Simulation summary

compound & symmetry & system & functional & shortest In–N distance around In (×3) [Å] & In–N stretching force constant for the 3 nearest N neighbors [eV/Å²] & 4th shortest In–N interatomic distance [Å] & bond-stretching force constant k between In and its 4th closest N atom [eV/Å²] \\
\hline
wurtzite AlN & P63mc & In on Al's site, neutral & DFT-r2SCAN & 2.09 & 10.8 & 2.11 & 9.1 \\